Calculated properties

MS0 predicts that BiPbAu₆ (space group Pmm2) (using the Au₆GaBi cell parameters) has a density of states within about 0.2 eV of the Fermi energy of 0.288 states/eV per atom.